With HSE06 hybrid DFT, we obtain for a pair made of Y substituting for Al and a vacancy on the Al sublattice (Y_Al–V_Al) in alpha-Al2O3 (space group R-3c) (charge 0, spin 1/2, about C1 symmetry, nucleus: Al with 6 O at 1.86 to 1.94 Å, 1.89 Å from the atom with the most spin) (remark: a lower, rearranged state exists; the isotropic part lacks core polarization) an isotropic ²⁷Al hyperfine coupling a of -19.1 MHz and an axial ²⁷Al hyperfine coupling b (A∥ = a + 2b) of 1.12 MHz. Calculations on Hf substituting for Al (Hf_Al) in wurtzite AlN (space group P6_3mc) (charge -1, spin 1, about Cs symmetry, nucleus: Al with 4 N at 1.87 to 1.90 Å, 3.07 Å from the atom with the most spin) with DD-PBE0 on HSE06 geometries (remark: the ground state is unsure; the isotropic part lacks core polarization) yield an isotropic ²⁷Al hyperfine coupling a of 15.4 MHz and an axial ²⁷Al hyperfine coupling b (A∥ = a + 2b) of -0.24 MHz.